| compound | space group | case | theory | energy relative to the C2 ordering with 100% unlike pairs [meV/atom] |
|---|---|---|---|---|
| LaYSi2O7 | C2/c | C2-type order, 33% pairs of dissimilar atoms | DFT (r2SCAN) | 22.15 |